Computed values

Formula; Space group; System; Theory; Remark; Result
monoclinic HfO₂; P2₁/c; complex formed by scandium substituting for hafnium and magnesium substituting for hafnium (ScHf–MgHf), charge 0, spin 1/2, about C1 symmetry, nucleus: O with 1 O at 1.33 Å, 1 Sc at 2.28 Å, 1 Hf at 2.30 Å and 1 Mg at 2.44 Å, with the most spin; DD-PBE0 on HSE06 geometries; -; "isotropic ¹⁷O hyperfine constant A_iso -42.1 MHz; anisotropic ¹⁷O hyperfine coupling constant b (A∥ = a + 2b) -77.3 MHz; ∫(ρ↑ − ρ↓) dV over the atom's Voronoi cell 0.430 electrons"
tetragonal SrTiO3; I4/mcm; Os on Ti's site, charge -1, spin 1/2, about C4h symmetry, nucleus: O with 1 Ti at 1.85 Å, 1 Os at 2.02 Å and 4 Sr at 2.77 to 2.80 Å, 2.02 Å from the atom with the most spin, mean of 2 alike; r2SCAN on HSE06 geometries; "some of the distortion may be the host's own; in a test radical the isotropic part was over 25% off the all-electron value"; "isotropic ¹⁷O hyperfine constant A_iso -1.53 MHz; anisotropic ¹⁷O hyperfine coupling constant b (A∥ = a + 2b) 0.94 MHz"
α-Al₂O₃; R3̄c; cobalt substituting for aluminum (CoAl), charge +1, spin 1/2, about C3 symmetry, nucleus: O with 3 Al at 1.88 to 2.01 Å and 1 Co at 1.90 Å, 1.9 Å from the atom with the most spin, mean of 3 alike; HSE06; -; "isotropic ¹⁷O hyperfine constant A_iso 0.06 MHz; anisotropic ¹⁷O hyperfine coupling constant b (A∥ = a + 2b) 6.24 MHz; ¹⁷O quadrupolar coupling constant CQ -5.06 MHz; η_EFG 0.64; ∫(ρ↑ − ρ↓) dV over the atom's Voronoi cell -0.027 electrons; p-orbital spin population in the atom's PAW sphere -0.025 electrons"
rutile (TiO₂); -; manganese substituting for titanium (MnTi), charge -2, spin 5/2, about D2h symmetry, nucleus: O with 2 Ti at 1.86 to 1.87 Å and 1 Mn at 2.07 Å, 2.07 Å from the atom with the most spin, mean of 2 alike; HSE06; -; "isotropic ¹⁷O hyperfine constant A_iso -7.28 MHz; anisotropic ¹⁷O hyperfine coupling constant b (A∥ = a + 2b) -0.34 MHz; ¹⁷O quadrupolar coupling constant CQ -1.51 MHz; η_EFG 0.71; ∫(ρ↑ − ρ↓) dV over the atom's Voronoi cell 0.024 electrons; PAW-sphere s spin population of the atom 0.003 electrons"